{"compound": "non-crystalline In-Zn oxide of metal composition In:Zn = 5:1", "system": "In atom (bonded to 6 O; 3.83 Å from the defect) at an O vacancy (charge +2; the missing O was bonded to 3 In and 1 Zn; nearest metals Zn at 1.3 Å, In at 2.3 Å, In at 2.4 Å, In at 2.9 Å and Zn at 3.2 Å)", "method": "r2SCAN", "remark": "such values missed their lab check, which had only other elements; a learned potential made the glass; includes a lasting rearrangement of the glass", "C_Q(¹¹⁵In) [MHz]": 166, "quadrupolar asymmetry parameter η_Q": 0.68}
{"compound": "non-crystalline In-Ga oxide of metal composition In:Ga = 2:1", "system": "In atom (bonded to 6 O; 3.32 Å from the defect) at an O vacancy holding one H (charge -1; as H on metal; the missing O was bonded to 2 In and 2 Ga; nearest metals In at 1.9 Å, Ga at 2.1 Å, In at 2.2 Å, Ga at 2.3 Å and Ga at 3.4 Å)", "method": "HSE06 on r2SCAN geometries", "remark": "such values missed their lab check, which had only other elements; a learned potential made the glass; it may ionize in a larger cell; metals trap two of the electrons, and in HSE06 such forms are almost never as stable as charge +1; includes a lasting rearrangement of the glass", "C_Q(¹¹⁵In) [MHz]": -163}
{"compound": "amorphous In2O3 (a-In2O3)", "system": "In atom (bonded to 6 O at 2.15 to 2.49 Å), defect-free, melt-quenched sample 6", "method": "LAK on r2SCAN geometries", "remark": "such values missed their lab check, which had only other elements; a learned potential made the glass", "C_Q(¹¹⁵In) [MHz]": 166}
{"compound": "non-crystalline In-Zn oxide of metal composition In:Zn = 2:1", "system": "In atom (bonded to 5 O; 2.45 Å from the defect) at an O vacancy (charge 0; the missing O was bonded to 3 In and 1 Zn; nearest metals Zn at 1.8 Å, In at 1.8 Å, In at 2.5 Å, In at 2.7 Å and Zn at 3.8 Å)", "method": "LAK on r2SCAN geometries", "remark": "such values missed their lab check, which had only other elements; a learned potential made the glass; the sign means little, as η is near 1", "C_Q(¹¹⁵In) [MHz]": -277}
{"compound": "non-crystalline In-Ga oxide of metal composition In:Ga = 1:2", "system": "In atom (bonded to 6 O; to 5 O without the defect; 2.01 Å from the defect) at an O vacancy with two H 3.5 and 4.1 Å away (charge 0; as two H on metals; the missing O was bonded to 1 In and 2 Ga; the metals nearest to the vacant site are Ga at 2.0 Å, In at 2.0 Å, Ga at 2.3 Å, In at 3.0 Å and In at 3.5 Å)", "method": "r2SCAN", "remark": "such values missed their lab check, which had only other elements; a learned potential made the glass", "C_Q(¹¹⁵In) [MHz]": -259, "quadrupolar asymmetry parameter η_Q": 0.43}
{"compound": "non-crystalline In-Ga oxide of metal composition In:Ga = 3:1", "system": "In atom (bonded to 6 O; 3.18 Å from the defect) at interstitial H (charge -1; as a hydroxyl; nearest metals In at 2.5 Å, In at 2.5 Å, In at 2.6 Å, In at 2.8 Å and In at 3.2 Å)", "method": "LAK on r2SCAN geometries", "remark": "such values missed their lab check, which had only other elements; a learned potential made the glass; metals trap two of the electrons, and in HSE06 such forms are almost never as stable as charge +1; includes a lasting rearrangement of the glass", "C_Q(¹¹⁵In) [MHz]": 202}
{"compound": "amorphous In-Ga-Zn oxide (In:Ga:Zn = 4:1:1)", "system": "In atom (bonded to 5 O; to 6 O without the defect; 2.67 Å from the defect) at an O vacancy with one H 3.6 Å away (charge -1; as H on metal; the missing O was bonded to 2 In, 1 Ga and 1 Zn; the metals nearest to the vacant site are Zn at 1.8 Å, In at 1.8 Å, Zn at 2.5 Å, In at 2.7 Å and In at 3.5 Å)", "method": "HSE06 on r2SCAN geometries", "remark": "such values missed their lab check, which had only other elements; a learned potential made the glass; it may ionize in a larger cell; metals trap two of the electrons, and in HSE06 such forms are almost never as stable as charge +1", "C_Q(¹¹⁵In) [MHz]": 216}
{"compound": "amorphous oxide with a metal composition of In:Ga:Zn = 3:2:1", "system": "In atom (bonded to 6 O; 3.33 Å from the defect) at an O vacancy holding one H (charge -1; as H on metal; the missing O was bonded to 2 In and 2 Ga; nearest metals Ga at 1.6 Å, Ga at 1.7 Å, In at 2.5 Å, In at 2.9 Å and In at 3.5 Å)", "method": "LAK on r2SCAN geometries", "remark": "such values missed their lab check, which had only other elements; a learned potential made the glass; metals trap two of the electrons, and in HSE06 such forms are almost never as stable as charge +1; includes a lasting rearrangement of the glass", "C_Q(¹¹⁵In) [MHz]": 165}